Simulation summary

compound, case, functional, remark, result
Ga vacancy holding 3 added H near the Al₂O₃-on-GaN(0001) interface, "interface 1 (Al₂O₃ on Ga-polar GaN(0001)), 0.8 Å into the GaN", HSE06, one site in one model; the defect moves or rebonds away from this site; includes a wider rearrangement of the stack; an unsure charge correction; its depth differs with its charge; this method missed its lab check, transition level above valence band of GaN (+6/+5) 0.36 eV; transition level above valence band of GaN (+5/0) 0.61 eV
N vacancy with added OH near the interface of Si3N4 on the polar faces of GaN, "interface 1 (Si₃N₄ on Ga-polar GaN(0001)), 1.4 Å into the GaN", HSE06, one site in one model; a metastable level; the passivant doesn't stay bonded at the defect; includes a wider rearrangement of the stack; this method missed its lab check, transition level above valence band of GaN (+2/+1) 2.97 eV; transition level above valence band of GaN (+1/0) 0.82 eV
interstitial O near the SiO₂/GaN interfaces on both polar faces, "0.2 Å into the GaN from interface 1, the Ga face, (0001), of GaN against SiO2, bonded to 2 Ga + 1 N at charge +2, bonded to 3 Ga at charge -2", TASK, one site in one model; a metastable level in HSE06; the same calculation in HSE06 missed its lab check, transition level above valence band of GaN (0/-1) 1.36 eV; transition level above valence band of GaN (-1/-2) 1.50 eV
O vacancy with 2 N in place of 2 O beside it near the interface of Al2SiO5 on GaN(0001), 0.8 Å from the Ga-face GaN (0001) interface (interface 1) into the amorphous Al₂SiO₅, HISS, one site in one model; a metastable level in HSE06; includes a wider rearrangement of the stack; its depth differs with its charge; the same calculation in HSE06 missed its lab check, transition level above valence band of GaN (+1/0) 0.79 eV
N vacancy complexed with H near the interface of coherently strained Al₀.₂₅Ga₀.₇₅N on GaN(0001), "1.6 Å into the Al0.25Ga0.75N from interface 2, the N face, (000-1), of GaN against Al0.25Ga0.75N", TASK, one site in one model; a metastable level in HSE06; the same calculation in HSE06 missed its lab check, transition level above valence band of GaN (+1/0) 1.56 eV